First-principles data

We ran DFT-PBEsol on Rh_{Al} in tetragonal Pt3Al [#127] (1 in 8) and found that its mean density of states in a window of roughly ±0.4 eV centred on EF is 0.795 states/eV per atom.
We ran DFT-r2SCAN on K2NaRhF6(110) [#225] (5.9 Å film) and found that its ionization energy is 5.3 eV.
When neutral V_{Si} (site 3 of 5) in GeSi11 [#21] (24-atom cell) is calculated with DFT-PBEsol, the calculated electronic gap between occupied and empty levels is 0.000 eV.
We ran HSEsol on Sr3Al2Si2(010) [#71] (7.1 Å film) and found that its work function is 3.4 eV.
We ran DFT-PBEsol on Ca3Al2Ge4(010) [#12] (8.2 Å film) and found that its surface energy per unit area is 1.0 J/m².
We ran EAM (force field) on Co4PtNi8(110) [#12] (9.6 Å film) and found that its surface energy per unit area is 2.3 J/m².
When a (100) film of Fr4OCl2 (about 14 Å thick (on the ordered crystal's own axes), with Cs for the outermost Fr) is calculated with DFT-r2SCAN, the electron affinity χ is 1.3 eV.
When Pd3Ag4 [#71] is calculated with DFT-r2SCAN, the a is 2.846 angstrom, the cell parameter along the b axis is 4.001 angstrom, the c is 19.93 angstrom, the ρ is 10.99 g/cm3, the mean nearest-neighbour (NN) spacing is 2.833 angstrom and the average nearest-neighbor distance around Ag (CN = 12) is 2.842 angstrom.
We ran DFT (LDA) on Mg2Ir2Li3Zn [#21] and found that its volume per atom is 14 A^3/atom.
When PtPd2Te3Se3(11-20) [#156] (5.9 Å film) is calculated with DFT-PBEsol, the work function is 5.0 eV.
We ran DFT-r2SCAN on Ag_{As} in cadmium diarsenide [#98] (1 in 16) and found that its a is 8.099 angstrom, its c is 4.671 angstrom, its average nearest-neighbor distance at the 4-coordinate dopant site is 2.718 angstrom and its volume change per atom is 0.398 %.
When Si_{In} in Bi2Te3-type indium(III) telluride (1 in 14) is calculated with rVV10, the a is 4.361 angstrom, the c is 29.10 angstrom, the average nearest-neighbor distance at the 6-coordinate dopant site is 2.995 angstrom and the volume change per atom is -0.776 %.